| formula | system | functional | remark | ΔE$_{B}$(Al 2p3/2) relative to the substrate line [eV] | initial-state contribution to the substrate-referenced aluminum 2p3/2 binding-energy shift [eV] | relaxation contribution to the Al 2p3/2 chemical shift with respect to the substrate peak [eV] |
|---|---|---|---|---|---|---|
| a-Al$_{2}$O$_{3}$ with OH coverage of 7.2 nm⁻² | surface Al atom (bonded to 3 O, and to N of the adsorbate; 0.7 Å below the adsorbate-free surface's top heavy atom) beside intact adsorbed NH, at a coverage of 0.90/nm² | r²SCAN ΔSCF on r²SCAN+rVV10 geometries | one small patch, and a learned potential made the glass; the surface is metastable, as it has a lower form; at best metastable, as a reacted form is lower; a bond of the surface opens | 0.04 | -0.42 | 0.46 |